First-principles data

compound, system, theory, remark, In 3d core-level shift (CLS) from the mean In binding energy in the pristine film [eV]
InGaZnO₄ in a low-density amorphous state at 4.75 g/cm³, "In atom (with a share of the trapped electrons; neighbours O at 2.08, 2.17, 2.27 and 2.54 Å; nearest metal Ga at 2.61 Å; 1.46 Å from the defect) at an O vacancy (charge 0; the missing O was bonded to 2 In and 1 Ga; nearest metals In at 1.5 Å, Ga at 1.9 Å, Zn at 3.0 Å, In at 3.1 Å and Ga at 3.4 Å)", LAK ΔSCF on r2SCAN geometries, not checked against measurements; a learned potential made the glass; includes a lasting rearrangement of the glass, -0.24